Q: What does HSE06 give for Cr_B defect in a freestanding h-BN monolayer (remark: such sites, shapes and spins missed their lab check)?
A: The total magnetic moment (spin only) in charge state -1 is 4 μ_B, the nearest-neighbor Cr–N distance in charge state -1 is 1.89 angstrom and the net Bader charge of Cr in the -1 charge state is 1.21 e.